Calculated properties

[r2SCAN] ZnPtF6 (space group R-3): density = 6.32 g/cm³, energy above competing phases = -85 meV/atom, cohesive energy = 3.51 eV/atom [experiment: density 6.31 g/cm³ (LiSbF6 type, powder)]